We ran optB88-vdW on orthorhombic Cs2H2FI3 (Fmm2) and found that its formation energy from the elements is -1.57 eV per atom.
We ran DFT-HSE06 on K2TeCl4 (I4/mmm) (remark: doubtful: it includes the strain energy of another functional's geometry) and found that its formation energy from the elements is -1.40 eV per atom.